Crystal  Space group  Theory  Remark  Formation energy [eV atom⁻¹]
CsRbSe2 (cesium rubidium selenide)  Pmc21, orthorhombic  r²SCAN+D3(BJ)  doubtful: it includes the strain energy of another functional's geometry  -1.14
CdSn4Te5  I4  vdW-DF3-opt1  -  -0.31
WRuIrCu intermetallic  Pmmm, orthorhombic  r²SCAN+rVV10  -  0.06
Mg2In intermetallic  I4/mmm, tetragonal  OFR2  -  -0.06